1. rock salt titanium carbide (No. 225): r2SCAN average DOS within approximately ±0.2 eV of the Fermi level 0.130 states/eV per atom, Drude plasma energy ħω_p averaged over directions 3.797 eV, orientation-averaged ρλ product 23.51 10⁻¹⁶ Ω m²
2. epsilon-HfH2 (I4/mmm), +0.8% biaxial strain in the (001) plane: r2SCAN average DOS within approximately ±0.2 eV of the Fermi level 0.155 states/eV per atom, mean Fermi velocity ⟨vF⟩ 5.385 10⁵ m/s, Drude plasma energy ħω_p averaged over directions 4.108 eV, in-plane Drude plasma frequency 4.109 eV, Drude ħω_p (c-axis component) 4.105 eV, orientation-averaged ρλ product 19.25 10⁻¹⁶ Ω m²
3. NiAgIn2 (No. 225): revPBE average DOS within approximately ±0.2 eV of the Fermi level 0.274 states/eV per atom, mean Fermi velocity ⟨vF⟩ 10.06 10⁵ m/s
4. AlB2-type tantalum diboride, at 8 GPa: PBEsol average DOS within approximately ±0.2 eV of the Fermi level 0.310 states/eV per atom, mean Fermi velocity ⟨vF⟩ 9.162 10⁵ m/s, Drude plasma energy ħω_p averaged over directions 9.441 eV, in-plane Drude plasma frequency 9.301 eV, Drude ħω_p (c-axis component) 9.716 eV, orientation-averaged ρλ product 5.563 10⁻¹⁶ Ω m²
5. MoVC2 (P-3m1): LDA average DOS within approximately ±0.2 eV of the Fermi level 0.712 states/eV per atom, mean Fermi velocity ⟨vF⟩ 3.182 10⁵ m/s
6. Pt2Si (I4/mmm), at 8 GPa: r2SCAN average DOS within approximately ±0.2 eV of the Fermi level 0.235 states/eV per atom, mean Fermi velocity ⟨vF⟩ 11.03 10⁵ m/s, Drude plasma energy ħω_p averaged over directions 7.483 eV, in-plane Drude plasma frequency 6.254 eV, Drude ħω_p (c-axis component) 9.474 eV, orientation-averaged ρλ product 10.67 10⁻¹⁶ Ω m²
7. rock salt niobium carbide, at 2.5 GPa: PBEsol average DOS within approximately ±0.2 eV of the Fermi level 0.358 states/eV per atom, mean Fermi velocity ⟨vF⟩ 8.257 10⁵ m/s, isotropic shear modulus μ (Hill approximation) 217.8 GPa, polycrystalline Young's modulus (Hill) 536.3 GPa, c11 742.8 GPa, c12 127.3 GPa; vs measured: NbC (Fm-3m) at ambient pressure: Young's modulus = 580 GPa; NbC (cubic, Fm-3m) at ambient pressure: shear modulus = 200 GPa (293 K); NbC (rock salt, Fm-3m) at ambient pressure: C11 = 620 GPa (single crystal), C12 = 200 GPa (single crystal)
8. TaRu2Al (No. 123): AM05 average DOS within approximately ±0.2 eV of the Fermi level 0.214 states/eV per atom, mean Fermi velocity ⟨vF⟩ 4.918 10⁵ m/s
9. face-centered tetragonal indium, at 4 GPa: r²SCAN+rVV10 average DOS within approximately ±0.2 eV of the Fermi level 0.408 states/eV per atom, mean Fermi velocity ⟨vF⟩ 17.01 10⁵ m/s
10. beryllium (No. 194): PW91 average DOS within approximately ±0.2 eV of the Fermi level 0.056 states/eV per atom, Drude plasma energy ħω_p averaged over directions 5.680 eV, in-plane Drude plasma frequency 6.074 eV, Drude ħω_p (c-axis component) 4.796 eV, orientation-averaged ρλ product 19.26 10⁻¹⁶ Ω m², basal-plane ρλ 17.24 10⁻¹⁶ Ω m²
11. TiWC (No. 156): r²SCAN+SOC average DOS within approximately ±0.2 eV of the Fermi level 0.230 states/eV per atom, mean Fermi velocity ⟨vF⟩ 2.266 10⁵ m/s
12. Zr2CN (P-6m2): PBE average DOS within approximately ±0.2 eV of the Fermi level 0.228 states/eV per atom
13. osbornite (titanium nitride): RPBE average DOS within approximately ±0.2 eV of the Fermi level 0.444 states/eV per atom, mean Fermi velocity ⟨vF⟩ 6.750 10⁵ m/s, Drude plasma energy ħω_p averaged over directions 7.488 eV, orientation-averaged ρλ product 6.143 10⁻¹⁶ Ω m²; vs measured: plasma energy = 7 eV
14. CSi3 (No. 42): PBEsol average DOS within approximately ±0.2 eV of the Fermi level 0.261 states/eV per atom, mean Fermi velocity ⟨vF⟩ 6.532 10⁵ m/s
15. rock salt zirconium carbide (No. 225): MS2 average DOS within approximately ±0.2 eV of the Fermi level 0.141 states/eV per atom
16. PtAg (No. 123): LDA average DOS within approximately ±0.2 eV of the Fermi level 0.674 states/eV per atom, mean Fermi velocity ⟨vF⟩ 5.510 10⁵ m/s, Drude plasma energy ħω_p averaged over directions 7.051 eV, in-plane Drude plasma frequency 7.745 eV, Drude ħω_p (c-axis component) 5.401 eV, orientation-averaged ρλ product 8.014 10⁻¹⁶ Ω m²